[PBEsol] orthorhombic Ca12Si3GeO4 in Pmm2, No. 25: average bond length from Ge to its 12 closest atoms = 3.309 angstrom